First-principles data

Task: estimate the LDA result for a SrTiO₃-based perovskite alloy with 1 La on the Sr sublattice and 1 Al on the Ti sublattice per 4 formula units (most stable arrangement found, (001)-oriented film, -2% in-plane biaxial strain, P2 symmetry, pseudocubic a ≤ b, monodomain, clamped-cell response at 0 K) (remark: the same calculation in r2SCAN+rVV10 missed its lab check; for one orientation of the dopants; omits the quantum motion that keeps real SrTiO3 non-polar).
Answer: orientationally averaged static dielectric constant 63.2, static out-of-plane permittivity 68.4, static k-value in the a direction 50.2, b-axis static dielectric constant 71.1 and static k value in the c direction 68.4

Q: What does PBEsol give for perovskite-type SrTiO₃ in which barium replaces 1 of the strontium atoms in 4 formula units ((001) film clamped to the lattice of SrMoO3, space group Pmm2, pseudocubic axes a ≤ b, single domain at 0 K and fixed strain) (remark: the same calculation in r2SCAN+rVV10 missed its lab check; for one orientation of the dopants; the cell is polar, so this may be a frozen ferroelectric's response; its symmetry isn't settled; omits the quantum motion that keeps real SrTiO3 non-polar)?
A: The orientationally averaged static dielectric constant is 153, the static out-of-plane permittivity is 291, the static k-value in the a direction is 83.5, the b-axis static dielectric constant is 83.5 and the static k value in the c direction is 291.

Q: What does r2SCAN give for polar Pca2₁ Hf₀.₅Zr₀.₅O₂ containing Be on 3.12% of cation sites together with compensating O-site vacancies on 1.56% of O sites ((111) layer biaxially strained by +2%, one Zr₁₆Hf₁₅BeO₆₃ quasirandom cell, no configurational averaging) (remark: not checked against measurements)?
A: The average low-frequency dielectric constant at constant strain is 27.0, the out-of-plane static relative permittivity of the film, strain-clamped is 27.5, the ⟨ε_∞⟩ is 4.77, the clamped static relative permittivity along a (long axis) is 21.3, the low-frequency dielectric constant along [010], clamped cell is 29.6 and the low-frequency dielectric constant along [001], the polar axis, at constant strain is 30.0.

Q: What does r2SCAN+rVV10 give for ZrO₂ in the tetragonal P42/nmc phase with 6.25% gadolinium and 6.25% tantalum substitution on the cation sublattice (stress-free, Zr₂₈Gd₂Ta₂O₆₄ SQS supercell, one configuration) (remark: this method missed its lab check)?
A: The average low-frequency dielectric constant at constant strain is 46.4, the smallest principal value of ε_r^S (static) is 20.7, the median principal value of the static relative permittivity tensor, constant strain is 54.1 and the maximum principal static dielectric constant, strain-clamped is 64.4.

Task: estimate the r2SCAN+rVV10 result for Y-doped monoclinic ZrO₂ (P21/c) with Y on 6.25% of cation sites and charge-compensating vacancies on 1.56% of O sites (epitaxially strained to the (001) plane of the polar phase at -1% biaxial strain, in its own lowest-energy orientation, single Zr₃₀Y₂O₆₃ SQS) (remark: not checked against measurements).
Answer: average low-frequency dielectric constant at constant strain 18.8, static permittivity normal to the film at fixed strain, with its long axis along the film's normal and its twofold axis in the film's plane 16.2, ⟨ε_∞⟩ 4.81, smallest principal value of ε_r^S (static) 15.9, median principal value of the static relative permittivity tensor, constant strain 19.8 and maximum principal static dielectric constant, strain-clamped 20.6

Task: estimate the r2SCAN+rVV10 with PBEsol's Born charges and ε∞ result for perovskite-type SrTiO₃ in which magnesium replaces 1 of the strontium atoms in 4 formula units (stress-free, space group Pm, pseudocubic axes a ≤ b ≤ c, single domain at 0 K and fixed strain) (remark: this method missed its lab check; the cell is polar, so this may be a frozen ferroelectric's response; omits the quantum motion that keeps real SrTiO3 non-polar).
Answer: orientationally averaged static dielectric constant 62.6, static k-value in the a direction 58.0, b-axis static dielectric constant 106 and static k value in the c direction 24.2

Q: What does PBEsol give for Sr-doped monoclinic ZrO₂ (P21/c) with Sr on 6.25% of cation sites and charge-compensating vacancies on 3.12% of O sites (epitaxially strained to the (001) plane of the polar phase at 0% biaxial strain, in its own lowest-energy orientation, single Zr₃₀Sr₂O₆₂ SQS) (remark: not checked against measurements)?
A: The average low-frequency dielectric constant at constant strain is 20.8, the static permittivity normal to the film at fixed strain, with its long axis along the film's normal and its twofold axis in the film's plane is 17.6, the ⟨ε_∞⟩ is 5.19, the smallest principal value of ε_r^S (static) is 17.5, the median principal value of the static relative permittivity tensor, constant strain is 22.1 and the maximum principal static dielectric constant, strain-clamped is 22.9.

Q: What does r2SCAN give for the tetragonal (P42/nmc) phase of Hf₀.₅Zr₀.₅O₂ doped with Gd on 6.25% of cation sites, with 1.56% of the O sites vacant for charge compensation (epitaxially strained to the (111) plane of the polar phase at 0% biaxial strain, in its own lowest-energy orientation, single Hf₁₅Zr₁₅Gd₂O₆₃ SQS) (remark: the same calculation in r2SCAN+rVV10 missed its lab check; the tetragonal cell is distorted, and is tetragonal only on average)?
A: The average low-frequency dielectric constant at constant strain is 37.9, the zero-frequency out-of-plane permittivity, strain-clamped, with the fourfold axis roughly 55° from the film normal is 40.6, the smallest principal value of ε_r^S (static) is 23.5, the median principal value of the static relative permittivity tensor, constant strain is 37.9 and the maximum principal static dielectric constant, strain-clamped is 52.2.

Q: What does r2SCAN give for Hf₀.₅Zr₀.₅O₂ (polar orthorhombic, Pca2_1) with Sc on 6.25% of cation sites and O-site vacancies of which 1.56% of O sites are compensating and 3.12% uncompensated (stress-free, Hf₁₅Zr₁₅Sc₂O₆₁ SQS supercell, one configuration) (remark: not checked against measurements)?
A: The average low-frequency dielectric constant at constant strain is 23.7, the ⟨ε_∞⟩ is 5.22, the clamped static relative permittivity along a (long axis) is 20.5, the low-frequency dielectric constant along [010], clamped cell is 24.9 and the low-frequency dielectric constant along [001], the polar axis, at constant strain is 25.8.

Q: What does r2SCAN+rVV10 with PBEsol's Born charges and ε∞ give for rock-salt MgO with 4 Ba for Mg in 16 formula units (one quasi-random cell, stress-free, space group P1, pseudocubic axes a ≤ b ≤ c, single domain at 0 K and fixed strain) (remark: this method missed its lab check; the rock-salt cell is probably only metastable; the rock-salt cell is partly reconstructed; r2SCAN+rVV10 misses the rise in permittivity seen in real (Be,Mg)O films)?
A: The orientationally averaged static dielectric constant is 14.6, the static k-value in the a direction is 17.2, the b-axis static dielectric constant is 12.5 and the static k value in the c direction is 14.3.

Task: estimate the r2SCAN result for Be-doped monoclinic HfO₂ (P21/c) with Be on 3.12% of cation sites and charge-compensating vacancies on 1.56% of O sites (epitaxially strained to the (001) plane of the polar phase at +2% biaxial strain, in its own lowest-energy orientation, single Hf₃₁BeO₆₃ SQS) (remark: not checked against measurements).
Answer: average low-frequency dielectric constant at constant strain 17.4, ε_r,⊥ (static, clamped), long axis and twofold axis in the film's plane 19.4, ⟨ε_∞⟩ 4.47, smallest principal value of ε_r^S (static) 14.7, median principal value of the static relative permittivity tensor, constant strain 18.1 and maximum principal static dielectric constant, strain-clamped 19.5

Q: What does LDA give for perovskite SrHfO₃ with 1 Sc substituting for Hf and 1 H interstitial per 8 formula units (lowest-energy configuration found, zero stress, space group P1, pseudocubic axes a ≤ b ≤ c, single-domain response at 0 K and constant strain) (remark: the same calculation in r2SCAN+rVV10 missed its lab check)?
A: The orientationally averaged static dielectric constant is 26.4, the static k-value in the a direction is 24.3, the b-axis static dielectric constant is 26.0 and the static k value in the c direction is 29.0.

Q: What does HSE06 give for the tetragonal (P42/nmc) phase of ZrO₂ doped with Sb on 12.5% of cation sites, with 3.12% of the O sites vacant for charge compensation (stress-free, Zr₂₈Sb₄O₆₂ SQS supercell, one configuration) (remark: the same calculation in r2SCAN+rVV10 missed its lab check; the tetragonal cell is distorted, and is tetragonal only on average)?
A: The average low-frequency dielectric constant at constant strain is 35.3, the smallest principal value of ε_r^S (static) is 24.3, the median principal value of the static relative permittivity tensor, constant strain is 38.6 and the maximum principal static dielectric constant, strain-clamped is 43.1.

Task: estimate the r2SCAN result for polar orthorhombic HfO₂ (space group Pca2₁) ((111) epitaxial film, in-plane biaxial strain -1%) (remark: not checked against measurements).
Answer: average low-frequency dielectric constant at constant strain 20.9, out-of-plane static relative permittivity of the film, strain-clamped 21.7, ⟨ε_∞⟩ 4.72, clamped static relative permittivity along a (long axis) 18.6, low-frequency dielectric constant along [010], clamped cell 22.8 and low-frequency dielectric constant along [001], the polar axis, at constant strain 21.3

Task: estimate the r2SCAN+rVV10 result for Al-doped monoclinic HfO₂ (P21/c) with Al on 12.5% of cation sites and charge-compensating vacancies on 3.12% of O sites (epitaxially strained to the (111) plane of the polar phase at 0% biaxial strain, in its own lowest-energy orientation, single Hf₂₈Al₄O₆₂ SQS) (remark: not checked against measurements).
Answer: average low-frequency dielectric constant at constant strain 21.0, static out-of-plane κ at fixed strain, long axis ≈55° and twofold axis ≈55° from the film normal, normal within its acute angle 17.6, ⟨ε_∞⟩ 4.35, smallest principal value of ε_r^S (static) 14.8, median principal value of the static relative permittivity tensor, constant strain 19.3 and maximum principal static dielectric constant, strain-clamped 28.9

Task: estimate the LDA result for the P21/c monoclinic phase of Hf₀.₅Zr₀.₅O₂ with Ge dopants occupying 6.25% of cation sites (stress-free, Hf₁₅Zr₁₅Ge₂O₆₄ SQS supercell, one configuration).
Answer: average low-frequency dielectric constant at constant strain 18.5, smallest principal value of ε_r^S (static) 15.4, median principal value of the static relative permittivity tensor, constant strain 19.0 and maximum principal static dielectric constant, strain-clamped 21.0